DFT results

Si(001)-2×1 surface without adsorbates, band of the symmetric Si-Cl stretch of Cl bonded to Si (mixed with the Si-Si stretch of SiH bonded to two Cl and Si; one mode per cell) at the reacting site after the step SiH2Cl2(g) → SiHCl2* + H* (at the two atoms of one dimer (bare Si and bare Si)), 2.4 nm² surface cell
functional: r2SCAN+rVV10
remark: not checked against measurements; this method's intensities are noisy on Si and Ge, and weak ones by twofold or more; the product may have lower forms
infrared band strength per cell for out-of-plane polarisation: 24 km/mol

amorphous SiO2 surface model (OH coverage = 4.1 nm⁻²), band of the wag of CH2 bonded to C and Si (one mode per cell) at the reacting site after the step O-H* + Si(nPr)Cl3 → O-Si(nPr)Cl2* + HCl, 1.5 nm² surface cell
functional: PBEsol
remark: not checked against measurements; one small patch, and a learned potential made the glass; the product may have lower forms; rough, from few k-points
in-plane infrared intensity Ix + Iy per cell: 22 km/mol